rev-vdW-DF2//r²SCAN+rVV10 run on amorphous SiO2 surface with an OH density of 4.1 nm⁻², etch step (*O)2SiF(OH) + HF(g) + HF(g) → (*O)2SiF2 + HF(g) + H2O(g) (HF replacing OH, with a second HF as the proton's relay), initial Si site coordination: 1 F at 1.59 Å + 3 O at 1.59/1.61/1.63 Å, A_cell = 1.45 nm² (remark: r2SCAN+rVV10 missed its lab check on barriers; one patch of a glass that a learned potential made; one site of one small amorphous model; the reference surface relaxed to a lower form; the surface is metastable, as it has a lower form) finished: activation barrier (from the adsorbed state) = 0.62 eV, transition-state energy (relative to the separated reactants) = -0.39 eV, reverse barrier (from the adsorbed products) = 0.67 eV, overall barrier (largest rise from any state to a later one, desorption included) = 0.89 eV
rev-vdW-DF2//r²SCAN+rVV10 run on Cl-covered Si(001)-2×1, strained by +3.0% in its plane, reaction SiCl2(g) + Cl* → SiCl3* (insertion in a surface bond) at a surface Si atom, A = 2.51 nm² per surface cell (remark: not checked against measurements) finished: activation barrier (from the adsorbed state) = 0.30 eV, transition-state energy (relative to the separated reactants) = 0.06 eV, reverse barrier = 1.54 eV, overall barrier (largest rise from any state to a later one) = 0.30 eV